According to HSE06, the Li–La complex (Li_i–La_Hf) in m-hafnium oxide (in its lowest form at each charge) (remark: not checked against measurements) has a relaxation volume of the defect with charge 0 of 18.6 Å³, a strain derivative of the formation energy in charge state 0 under tensile biaxial strain in the (001) plane of -268 meV/% and a formation energy change per unit tensile strain under [100] uniaxial stress, defect charge 0 of -125 meV/%.
At the r2SCAN level, the bound B–vacancy pair, with the vacancy on the Au site, in cubic purple plague (space group Fm-3m) (B next to 8 Al) (remark: rough, from a coarse k-mesh) shows an Ω_rel of -16.8 Å³.
According to HSE06, Ca on Al's site next to a vacancy of Al in alpha-Al2O3 (space group R-3c) (in its lowest form at each charge) (remark: not checked against measurements) has a ΔV_rel (q = -3, E_F = E_V) of 18.5 Å³ and a relaxation volume (charge state -3, electron reservoir at the CBM) of -6.1 Å³.
At the r2SCAN level, the Ti–Sr complex (Ti_Hf–Sr_Hf) in HZO (space group Pc) (an ordered alloy, in its lowest form at each charge) (remark: the pair may not be bound; not checked against measurements) shows a ΔV_rel (q = -3, E_F = E_V) of 15.9 Å³ and a relaxation volume (charge state -3, electron reservoir at the CBM) of 9.6 Å³.
According to DD-r2SCAN, the Al–Ag complex (Al_Zn–Ag_Zn) in zinc-blende ZnS (in its lowest form at each charge) (remark: not checked against measurements) has a relaxation volume of the defect with charge 0 of 7.6 Å³, a lowest (most negative or least positive) strain derivative of the formation energy among defect orientations, (001) biaxial tension, q = 0 of -34 meV/%, a largest (most positive or least negative) strain derivative of the formation energy among defect orientations, (001) biaxial tension, q = 0 of -28 meV/%, a rate of change of the formation energy with uniaxial-stress tensile strain along [110], q = 0, lowest value over orientations of -19 meV/% and a strain sensitivity of the defect formation energy under [110] uniaxial tensile stress, signed maximum over orientations (q = 0) of -13 meV/%.
At the HSE06 level, the P–In complex (P_Ge–In_Ge) in germanium (in its lowest form at each charge) shows a relaxation volume of the defect with charge 0 of 6.1 Å³, a strain derivative of the formation energy in charge state 0 under tensile biaxial strain in the (001) plane of -36 meV/% and a formation energy change per unit tensile strain under [110] uniaxial stress, defect charge 0 of -17 meV/%.
At the HSE06 level, the N–Hf complex (N_O–Hf_Ga) in beta-gallium oxide (space group C2/m) (in its lowest form at each charge) (remark: the pair may not be bound; not checked against measurements) shows a ΔV_rel (q = +2, E_F = E_V) of 11.0 Å³, a relaxation volume (charge state +2, electron reservoir at the CBM) of 25.8 Å³, a dΔE_f/dε for (001) in-plane biaxial strain (positive in tension), q = +2, ε_F = 0 at the VBM of -339 meV/% and a linear coefficient of E_f(ε) for uniaxial stress in the [100] direction, ε > 0 in tension, charge state +2, ε_F at the VBM of -132 meV/%.
According to r2SCAN, an interstitial As atom (As_i) in cubic scandium oxide (space group Ia-3) (in the lowest form on its migration path) (remark: not checked against measurements) has a ΔV_rel (q = -1, E_F = E_V) of 20.3 Å³ and a relaxation volume (charge state -1, electron reservoir at the CBM) of 19.0 Å³.
At the DD-r2SCAN level, the P–Al complex (P_Si–Al_Si) in sinoite (disilicon dinitride oxide) (in its lowest form at each charge) (remark: the pair may not be bound; not checked against measurements) shows a ΔV_rel (q = -2, E_F = E_V) of 16.5 Å³, a relaxation volume (charge state -2, electron reservoir at the CBM) of -3.8 Å³, a dΔE_f/dε for (001) in-plane biaxial strain (positive in tension), q = -2, ε_F = 0 at the VBM of -306 meV/% and a linear coefficient of E_f(ε) for uniaxial stress in the [100] direction, ε > 0 in tension, charge state -2, ε_F at the VBM of -92 meV/%.
At the DD-r2SCAN level, the N–Ga complex (N_As–Ga_As) in gallium arsenide (in its lowest form at each charge) shows a ΔV_rel (q = -2, E_F = E_V) of -23.2 Å³, a relaxation volume (charge state -2, electron reservoir at the CBM) of -59.5 Å³, a lower bound over defect orientations of the formation energy change per unit tensile biaxial strain in the (001) plane, charge -2, Fermi level at VBM of 119 meV/%, a max. slope of formation energy vs. (001) biaxial tensile strain across orientational variants of the defect, q = -2, E_F = VBM of 133 meV/%, a minimum ∂E_form/∂ε over orientations, uniaxial tension along [110] with lateral relaxation, charge state -2, Fermi level at E_v of 52 meV/% and a max ∂E_form/∂ε for [110] uniaxial stress, tension positive, maximum taken over orientations, charge state q = -2, ε_F = VBM of 71 meV/%.
According to HSE06, the vacancy–Si complex (v_C–Si_C) in 4H-silicon carbide (in its lowest form at each charge) (remark: not checked against measurements) has a ΔV_rel (q = +2, E_F = E_V) of 14.1 Å³, a relaxation volume (charge state +2, electron reservoir at the CBM) of 14.9 Å³, a dΔE_f/dε for (001) in-plane biaxial strain (positive in tension), q = +2, ε_F = 0 at the VBM of -357 meV/%, a minimum ∂E_form/∂ε over orientations, uniaxial tension along [100] with lateral relaxation, charge state +2, Fermi level at E_v of -202 meV/% and a max ∂E_form/∂ε for [100] uniaxial stress, tension positive, maximum taken over orientations, charge state q = +2, ε_F = VBM of -65 meV/%.
According to DD-r2SCAN, the vacancy–Hf complex (v_Al–Hf_Al) in rhombohedral lanthanum aluminate (space group R-3c) (in its lowest form at each charge) (remark: rough, as the host's stress is far from linear; not checked against measurements) has a ΔV_rel (q = -2, E_F = E_V) of 23.5 Å³, a relaxation volume (charge state -2, electron reservoir at the CBM) of 26.2 Å³, a dΔE_f/dε for (001) in-plane biaxial strain (positive in tension), q = -2, ε_F = 0 at the VBM of -504 meV/%, a minimum ∂E_form/∂ε over orientations, uniaxial tension along [100] with lateral relaxation, charge state -2, Fermi level at E_v of -131 meV/% and a max ∂E_form/∂ε for [100] uniaxial stress, tension positive, maximum taken over orientations, charge state q = -2, ε_F = VBM of -111 meV/%.
According to r2SCAN, the S–Ga complex (S_O–Ga_Si) in alpha-quartz silica (space group P3221) (in its lowest form at each charge) (remark: not checked against measurements) has a ΔV_rel (q = -1, E_F = E_V) of 30.7 Å³, a relaxation volume (charge state -1, electron reservoir at the CBM) of 15.8 Å³, a dΔE_f/dε for (001) in-plane biaxial strain (positive in tension), q = -1, ε_F = 0 at the VBM of -139 meV/%, a minimum ∂E_form/∂ε over orientations, uniaxial tension along [100] with lateral relaxation, charge state -1, Fermi level at E_v of -94 meV/% and a max ∂E_form/∂ε for [100] uniaxial stress, tension positive, maximum taken over orientations, charge state q = -1, ε_F = VBM of -23 meV/%.